At the DFT-r2SCAN level, cubic Laves phase PuRu2 shows a nearest-neighbour spacing d(Ru–Ru) of 2.66 Å and a Pu–Ru nearest-neighbor distance of 3.12 Å.
At the DFT-r2SCAN level, Mg2Au5 (space group C2/c) shows a formation energy per atom of -0.40 eV atom⁻¹.
At the DFT-r2SCAN level, Ni2CoSe4 (space group Imma) shows a resistivity–mean free path product along the worst axis of 22.1 ×10⁻¹⁶ Ω m².
At the DFT-r2SCAN level, Y2Mg3Ag9 (space group C222) shows an Y 4d electron count per atom (filled states) of 2.2, an Y 4d-band center vs. EF (occupied states) of -2.17 eV, an Ag 4d electron count per atom (filled states) of 9.8 and an Ag 4d-band center vs. EF (occupied states) of -5.15 eV.
According to DFT-r2SCAN, LaIr5Si2 (space group Immm) has a single-crystal elastic constant C44 of 49.4 GPa, a single-crystal elastic constant C55 of 154 GPa and a single-crystal elastic constant C66 of 86.8 GPa.
At the r2SCAN+rVV10 level, Ti9Te16 (space group P2/m) shows a formation energy per atom of -0.84 eV atom⁻¹.
According to DFT-r2SCAN, Pd5AuSb (space group P4/mmm) has a rigidity modulus of 41.8 GPa, an E of 115 GPa, a Poisson's ratio ν of 0.38, a ρ_calc of 11.8 g/cm^3, a hydrostatic bulk modulus of 155 GPa and an elastic anisotropy (universal index) of 1.0.
According to DFT-r2SCAN, HfAuIn2 (space group P4/mmm) has a resistivity–mean free path product along the worst axis of 16.6 ×10⁻¹⁶ Ω m².
At the DFT-r2SCAN level, SrCaZn2 (space group R3m) shows a mean Bader charge on strontium atoms of 1.13 e, a mean Bader charge on calcium atoms of 0.95 e and a mean Bader charge on zinc atoms of -1.04 e.
At the r2SCAN+rVV10 level, C16H11ClOSe (space group P-1) shows a Vzz(O) of 19.5 ×10²¹ V/m², an EFG asymmetry parameter η at the O site of 0.11, a magnitude of CQ(O) of 12.1 MHz, a highest O NQR frequency of 3.61 MHz, a Vzz(Se) of -33.2 ×10²¹ V/m² and an EFG asymmetry parameter η at the Se site of 0.26.
At the DFT-r2SCAN level, CuAg2 (space group I4/mmm) shows a mean Bader charge on copper atoms of 0.07 e and a mean Bader charge on silver atoms of -0.04 e.
According to DFT-r2SCAN, MgMnPd14 (space group P4/mmm) has a resistivity–mean free path product along the worst axis of 11.6 ×10⁻¹⁶ Ω m² and a transport spin polarization Pt of 4 %.
At the DFT-r2SCAN level, Sr6Rh2Ag (space group P-31m) shows a Sr–Rh nearest-neighbor distance of 2.94 Å and a Sr–Ag nearest-neighbor distance of 3.27 Å.
According to DFT-r2SCAN, Pd2AgGa2 (space group P4/mbm) has a single-crystal elastic constant C11 of 188 GPa, a single-crystal elastic constant C12 of 110 GPa, a single-crystal elastic constant C13 of 120 GPa, a single-crystal elastic constant C33 of 195 GPa, a single-crystal elastic constant C44 of 56.2 GPa and a single-crystal elastic constant C66 of 38.2 GPa.
According to r2SCAN+rVV10 shifted to the HSE06 gap, K3OBr (space group Pm-3m) has a long-wavelength refractive index of 1.64, an electronic part of the relative permittivity (εel) of 2.70, a refractive index at 589 nm of 1.73, a direct absorption onset at α = 1 μm⁻¹ of 2.23 eV, a calculated optical absorption onset relative to Eg of 0.03 eV and a direct absorption onset at α = 10 μm⁻¹ of 5.46 eV.
According to DFT-r2SCAN, ZrCd3 (space group Pm-3m) has a mean atoms-in-molecules (AIM) basin volume for Zr of 17.3 Å^3 and a mean atoms-in-molecules (AIM) basin volume for Cd of 22.4 Å^3.